As + Pt system (two neutral atoms in free space), lowest electronic state found, spin-unrestricted by scalar-relativistic r2SCAN -> net number of unpaired electrons at 0.35 Å 1, net number of unpaired electrons at 0.4 Å 1, net number of unpaired electrons at 0.45 Å 1, net number of unpaired electrons at 0.5 Å 1, net number of unpaired electrons at 0.6 Å 1, net number of unpaired electrons at 0.7 Å 1
amorphous Al2O3 with 7.2 OH per 100 Å² of surface, reaction O-[C4H12NSi]* + MoCp2H2 → O-MoH(C5H5)2* + [C4H12NSi]H (MoCp2H2 = bis(cyclopentadienyl)dihydridomolybdenum) at a full inhibitor layer of bis(dimethylamino)dimethylsilane (bound by SiMe2(NMe2)2 + H* → SiC4H12N* + C2H7N; 1.8 per nm²), 1.11 nm² cell, gas at 10 Pa by transition-state theory on optB88-vdW//r2SCAN+rVV10 (remark: not checked against measurements; from a constrained structure, not a true saddle; one patch of a glass that a learned potential made; the slab has a lower form; the true top may be higher; with estimated vibrations) -> log10 of the first-order rate constant for reaction of the adsorbed species, in s⁻¹, at 250 °C -15.8